DFT results

non-crystalline In–Ga–Zn oxide with [In]:[Ga]:[Zn] = 2:1:2, O atom (bonded to 1 In, 1 Ga and 2 Zn at 1.98 to 2.19 Å), undefected host, quenched structure no. 5 by HSE06 on r2SCAN geometries (remark: such values missed their lab check; a learned potential made the glass) → ¹⁷O C_Q 2.44 MHz